r²SCAN predicts that the (001) surface of orthorhombic CaBi2O5 (Pbca, No. 61) has a VBM depth below vacuum of 4.71 eV.
r²SCAN predicts that the (20-23) surface of hexagonal CaAl3 (P63/mmc, No. 194) has a surface energy σ of 0.92 J/m2.
r²SCAN predicts that triclinic As6S5 (P1, No. 1) has an ion-clamped dielectric constant (r²SCAN) of 6.10.
G₀W₀@r2SCAN gives orthorhombic BiGaSe3 (Ama2, No. 40) a calculated E_g (G0W0) of 2.05 eV.
r2SCAN+U predicts that the (110) surface of CuGaAlO4 (P4122) has a VBM depth below vacuum of 6.02 eV.
HSE predicts that monoclinic ZnSiO3 pyroxene has a calculated band gap of 5.55 eV.
r²SCAN gives hexagonal Sc3HfN (P63/mmc, No. 194) a G-modulus of 49 GPa and a tensile modulus of 126 GPa.
r2SCAN+rVV10 predicts that rhombohedral Na3TlLa3YSe8 (R-3m, No. 166) has a D_calc of 5.17 g/cm^3, an energy relative to competing phases of 15 meV per atom and an E_coh per atom of 4.68 eV/atom.
rev-vdW-DF2 gives triclinic Co2ZnGa4Ge (P-1, No. 2) a calculated band gap of 0.00 eV.
r²SCAN gives the (11-20) surface of rhombohedral V5Mn4Fe2 (R-3m, No. 166) a surface energy σ of 2.40 J/m2.
the study of a defect (r2SCAN+rVV10, along one configuration coordinate) predicts that Sb on Te's site in Cs2InAlTe4 (C2) has an acceptor emission bandwidth at RT of 0.33 eV and a defect Huang-Rhys factor S of 16.9.
r²SCAN gives the (001) surface of orthorhombic Rb6Cu3MnTa2Se4S8 (Fddd, No. 70) a VBM depth below vacuum of 4.11 eV.
r2SCAN+rVV10 gives tetragonal LiIn2Al2As3Se2 (I-4m2, No. 119) a D_calc of 4.49 g/cm^3, an energy relative to competing phases of 49 meV per atom and an E_coh per atom of 3.61 eV/atom.
r2SCAN+U+rVV10 predicts that the (001) surface of triclinic Cs2Ni5Al2O6(AsO4)2 (P-1, No. 2) has a VBM depth below vacuum of 2.25 eV.
r²SCAN gives hexagonal Nd2Ni12P7 (P-6, No. 174) a bulk modulus of 176 GPa.
r²SCAN predicts that triclinic Sc2S3 (P-1, No. 2) has a D_calc of 2.89 g/cm^3, an energy relative to competing phases of 30 meV per atom and an E_coh per atom of 5.55 eV/atom. Experimentally, Sc2S3 (Fddd) has a density of 2.897 g/cm³ (directly measured density) and a cohesive energy of 5.71 eV per atom (heats of formation).